Simulation summary

We ran r²SCAN shifted to the HSE06 gap on monoclinic SmCuS2 in No. 14 (remark: 4f levels left out) and found that its computed absorption threshold measured from the band-gap energy is 0.06 eV, its photon energy hν at the 10 per micron onset of direct absorption is 2.83 eV, its α at 589 nm (direct transitions only) is 0.27 per μm and its η_max of an ideal 0.5 μm thick solar cell (direct transitions only) is 18.6 %.

When hexagonal Sc6FeBi2 in No. 189 is calculated with DFT-r2SCAN, the slope of ln(magnetic moment) vs. ln(volume) is 1.59 and the incompressibility K is 68.6 GPa.